DFT results

According to PET-MAD-S 1.6 (machine-learned potential), In4S3Se (Pm) (remark: doubtful: it relaxed to a cell whose proportions differ from the given one's by over 8%) has an E_f of -0.69 eV atom⁻¹.
At the rSCAN level, InBNP (P3m1) shows an E_f of -0.24 eV atom⁻¹.
According to LDA, Cr3InN4 (chromium indium nitride) (Pm-3m) (remark: not the ground state) has an E_f of -0.15 eV atom⁻¹.
According to MACE-MPA-0 (machine-learned potential), Ba2PbRuO6 (barium lead ruthenium oxide) (C2/m) has an E_f of -1.77 eV atom⁻¹.
According to LDA, SiZr2TiO8 (Pmm2) has an E_f of -3.32 eV atom⁻¹.
At the PBE level, Pb2ZrTiO6 (lead zirconium titanium oxide) (P4/mmm) shows an E_f of -2.35 eV atom⁻¹.
According to SevenNet-l3i5 (machine-learned potential), LuYAl2O6 (lutetium yttrium aluminum oxide) (P4/mmm) has an E_f of -3.17 eV atom⁻¹.
At the PBE level, LiF (lithium fluoride) (Fm-3m) shows an E_f of -3.07 eV atom⁻¹. As measured, it has a formation enthalpy of -616 kJ/mol (rock salt).
According to LDA, LaYAl2O6 (lanthanum yttrium aluminum oxide) (Imm2) (remark: doubtful: it includes the strain energy of another functional's geometry) has an E_f of -3.69 eV atom⁻¹.
According to LDA, Ta2WPtSe8 (tantalum tungsten platinum selenide) (P3m1) (remark: doubtful: it includes the strain energy of another functional's geometry) has an E_f of -0.53 eV atom⁻¹.
According to MACE-MPA-0 (machine-learned potential), NbSe2Te2Ti (Pm) has an E_f of -0.80 eV atom⁻¹.
At the PW91 level, MgBe2As2 (magnesium beryllium arsenide) (P-3m1) (remark: doubtful: it includes the strain energy of another functional's geometry) shows an E_f of -0.35 eV atom⁻¹.
At the PBEsol level, HfNbTiN3 (Imm2) shows an E_f of -1.72 eV atom⁻¹.
At the PET-OMAD-S+D3(BJ) (machine-learned potential) level, InGaSb2 (indium gallium antimonide) (F-43m) shows an E_f of -0.01 eV atom⁻¹.
According to PBEsol, the V-Ga compound VGa3 (Pm-3n) (remark: not the ground state) has an E_f of 0.04 eV atom⁻¹.
According to LDA, Ga2Ge2Te5 (R3m) has an E_f of -0.15 eV atom⁻¹.
At the MACE-MPA-0+D3(BJ) (machine-learned potential) level, Ge3N8Si3 (Pm) shows an E_f of -0.74 eV atom⁻¹.
At the rev-vdW-DF2 level, F3N3Re2 (C2) shows an E_f of -0.98 eV atom⁻¹.
According to LDA, GeS4Sb2 (R3m) has an E_f of -0.30 eV atom⁻¹.
At the r2SCAN level, the Ta-Nb-Al compound Ta2NbAl9 (C2/m) shows an E_f of -0.41 eV atom⁻¹.
According to r2SCAN, BN2Sc (P-6m2) (remark: doubtful: it includes the strain energy of another functional's geometry) has an E_f of 0.02 eV atom⁻¹.
According to SevenNet-0 (machine-learned potential), a 2D sheet of GaCl3 (gallium chloride) has an E_f of -1.15 eV atom⁻¹.
According to SevenNet-l3i5 (machine-learned potential), AlBNSb (P3m1) (remark: doubtful: it includes the strain energy of another functional's geometry) has an E_f of 0.16 eV atom⁻¹.
According to PBE, CdZn3S4 (cadmium zinc sulfide) (P3m1) has an E_f of -0.74 eV atom⁻¹.